When an O atom (bonded to 3 In and 1 Ga; 3.08 Å from the defect) at interstitial H (charge -1; as a hydroxyl; nearest metals Zn at 2.3 Å, In at 2.5 Å, Zn at 2.5 Å, In at 2.7 Å and In at 3.0 Å) in amorphous 3:1:1 indium-gallium-zinc oxide is calculated with HSE06 on r2SCAN geometries (remark: such values missed their lab check; a learned potential made the glass; metals trap two of the electrons, and in HSE06 such forms are almost never as stable as charge +1), the ¹⁷O quadrupole coupling C_Q (eQV_zz/h) is -1.63 MHz.

We ran HSE06 ΔSCF on r2SCAN+rVV10 geometries on an F atom (no bond to the surface; accepting 3 H bonds from N) of reacted ClF3 (split into ClF2 (with no bond to the surface) and F (on N)) on β-Si3N4(0001) termination carrying 6.0 NH2 + 6.0 NH per nm² (surface coverage 0.67 nm⁻²) (remark: not checked against measurements; other products may be lower) and found that its F 1s chemical shift referenced to gas-phase ClF3, mean of 3 F bonded to Cl is -5.77 eV.

We ran hybrid DFT (HSE06) on a N_O-Si_Hf pair in hafnon (HfSiO4) (lowest formation energy configuration for each q) (remark: not checked against measurements) and found that its ΔE_form at ε_vol = -1.5% (hydrostatic), q = +1, E_F at VBM is -207 meV, its ΔE_form at ε_vol = +1.5% (hydrostatic), q = +1, E_F at VBM is 163 meV, its change in defect formation energy at -2% biaxial strain in the (001) plane for charge state +1, with the Fermi level at the VBM is -763 meV, its E_form(ε = -1%) − E_form(ε = 0), uniaxial σ ∥ [100], q = +1, E_F = E_V, lowest-energy orientation is -180 meV and its E_form(ε = +1%) − E_form(ε = 0), uniaxial σ ∥ [100], q = +1, E_F = E_V, lowest-energy orientation is 119 meV.

We ran DD-RSH-CAM on Pd on Mo's site in 2H-MoTe2 (P63/mmc) (remark: this charge state isn't settled) and found that its shortest Pd–Te separation, defect charge +2 is 2.67 Å, its off-center displacement of Pd (charge state +2) is 0.30 Å, its shortest Pd–Te separation, defect charge +1 is 2.67 Å, its off-center displacement of Pd (charge state +1) is 0.28 Å, its shortest Pd–Te separation, defect charge 0 is 2.68 Å and its off-center displacement of Pd (charge state 0) is 0.02 Å.

We ran PBEsol ΔSCF on r2SCAN geometries on a Mg_Cu-V_O pair in Cu2O (Pn-3m) (charge -1, atom: Cu with 1 O at 1.94 Å and 3 Cu at 2.41 to 2.48 Å, bonded to the defect's own Cu) (remark: such values missed their lab check, which had only other elements) and found that its Cu 2p binding energy shift with respect to the pristine bulk is -0.57 eV.

We ran hybrid DFT (HSE06) on a Mg_Zr-V_O pair in monoclinic ZrO2 (charge +1, spin 1/2, on the O site with 3 Zr at a mean 2.09 Å, about C1 symmetry, nucleus: Zr with 7 O at 2.09 to 2.34 Å, 3.9 Å from the atom with the most spin) (remark: this charge is never the stable one; the isotropic part is numerically unsure by about 3 MHz; the isotropic part lacks core polarization) and found that its ⁹¹Zr isotropic hyperfine coupling constant is 1.15 MHz.

When acac loss from adsorbed Ru(acac)2(CO)2, giving Ru(acac)(CO)2* and acac*, over Ru(0001) at a precoverage of 13.2 Al atoms per nm² (1.59 nm² cell, acac: acetylacetonate) is calculated with harmonic transition-state theory on optB88-vdW//rev-vdW-DF2 (remark: the same calculation in rev-vdW-DF2 missed its lab check on clean surfaces' barriers; the surface itself rearranges; the search may have missed a lower arrangement of the layer; may be too fast, as any rise to the separated fragments isn't counted), the log10 k_fwd (s⁻¹) at 200 °C is 3.9, the log10 k_fwd (s⁻¹) at 300 °C is 5.5, the log10 k_fwd (s⁻¹) at 400 °C is 6.6 and the log10 of the reactive uptake coefficient per gas-surface collision at T = 300 °C is 0.0.

When a Ga atom (bonded to 4 O; 2.97 Å from the defect) at an O vacancy (charge +2; the missing O was bonded to 2 Ga and 1 Zn; nearest metals Zn at 2.0 Å, Ga at 2.4 Å, Ga at 3.0 Å, Zn at 3.5 Å and In at 3.6 Å) in amorphous In-Ga-Zn oxide (In:Ga:Zn = 1:4:1) is calculated with HSE06 on r2SCAN geometries (remark: such values missed their lab check; a learned potential made the glass; the sign means little, as η is near 1), the NQCC C_Q for Ga-71 is 20.6 MHz.

When the band of the antisymmetric Si-O stretch of O bonded to two Si (mixed with the rock of CH3 bonded to N; antisymmetric N-C stretch of CH3 bonded to N; one mode per cell) at the reacting site after the step O-H* + SiMe2(NMe2)2 → O-SiMe(NMe2)2* + CH4 on amorphous SiO2 with 4.1 OH/nm² (simulation cell of 1.5 nm²) is calculated with r2SCAN+rVV10 (remark: one small patch, and a learned potential made the glass; the product may have lower forms), the ⟨d⟩ of the stretching bonds is 1.613 Å, the Cartesian harmonic force constant k coupling the two atoms along their bond is 26.3 eV/Å² and the proportion of the band due to the named motion is 43 %.

We ran r2SCAN+rVV10 on Pt_5 on clean rutile TiO2(110) (not reacted with the substrate) (remark: this method missed its lab check; depends on the slab's thickness) and found that its heaped or upright form energy, taken relative to the flat-lying form is -0.67 eV.

We ran DFT (r2SCAN) on Ba on Hf's site next to Sr on Hf's site in monoclinic HfO2 (P21/c) (charge -2, on the O site with 3 Hf at 2.04 to 2.14 Å) (remark: such values missed their lab check) and found that its initial-state O 1s core-level shift (CLS) in binding energy vs. pristine bulk, mean over 2 atoms 3.2 Å from the defect centre is -0.88 eV, its initial-state shift in O 1s core-electron binding energy (ΔCEBE) from its perfect-crystal value, for a single atom 3.5 Å from the defect center is -0.83 eV, its initial-state shift in O 1s core-electron binding energy (ΔCEBE) from its perfect-crystal value, for a single atom 3.7 Å from the defect center is -0.78 eV, its initial-state shift in O 1s core-electron binding energy (ΔCEBE) from its perfect-crystal value, for a single atom 3.9 Å from the defect center is -0.81 eV, its initial-state shift in O 1s core-electron binding energy (ΔCEBE) from its perfect-crystal value, for a single atom 4.1 Å from the defect center is -0.69 eV and its initial-state shift in O 1s core-electron binding energy (ΔCEBE) from its perfect-crystal value, for a single atom 4.3 Å from the defect center is -0.64 eV.

We ran DFT (r2SCAN) on Ta_Ru in a-Ru70Ta30 (mean of the per-site values) (remark: this method missed its lab check; a learned potential made the glass; only 1 site gave a value; sites were chosen for an easy hop of the host's atom) and found that its activation energy offset from ruthenium self-diffusion by vacancy hopping (migration energy difference minus vacancy binding energy) is -0.42 eV.